HSE06 gives a neutral As vacancy (next to 2 Al and 2 In) in In3AlAs2Sb2 in Pmm2 (32-atom cell, from the pure elements) (remark: doubtful: it includes the strain energy of another functional's geometry) a ΔE_f of 3.44 eV. r2SCAN gives a neutral V-on-W antisite in Ta2V3W in R-3m (24-atom cell, from the pure elements) a ΔE_f of 0.30 eV. PET-OMat-S (machine-learned potential) gives a Ga_Si center in Zr₂MoSi₂ in No. 127 (site fraction 1/12) an energy of substitution of 0.80 eV. r2SCAN gives Sc₂CoAs in No. 38 a K_0 of 111 GPa. PBEsol gives Mg2SnSiAs4 in I-4 a mean atomic volume of 25.4 Å3/atom. PBEsol predicts that MgAg2SnSe4 in I-42m has a mean atomic volume of 26.8 Å3/atom. SG4 gives a Pb₃SnS₃Se(112̄0) slab in No. 160 (t_film = 10.4 Å) (remark: doubtful: the cell's symmetry or starting geometry may have kept it from a lower structure) an ionization potential of 4.35 eV. r2SCAN+SOC predicts that a Cs₂KIrF₆(1 1 0) slab in No. 225 (t_film = 6.4 Å) has a surface energy γ of 0.38 J m-2. PBEsol gives a film, in (101) orientation, of CaGe₃ (slab thickness of about 13 Å) a D(E) averaged from about 0.2 eV below to about 0.2 eV above E_F of 0.426 states/eV per atom. r2SCAN+D3(BJ) predicts that a neutral Vac_Pb center in La₂PbI₂ in No. 164 (35 atoms/cell) has a mean radial shift ⟨Δr⟩ of the defect's first neighbours (negative if inward) of 0.004 Å and a maximum host-atom displacement of 0.064 Å. SevenNet-l3i5 (machine-learned potential) predicts that GaSnBi in No. 8 (remark: doubtful: it relaxed to a cell whose proportions differ from the given one's by over 8%) has a K_0 of 41 GPa. optPBE-vdW predicts that a 2D sheet of LuHCl in No. 166 (2-layer slab) has a D(E) averaged from about 0.2 eV below to about 0.2 eV above E_F of 0.141 states/eV per atom.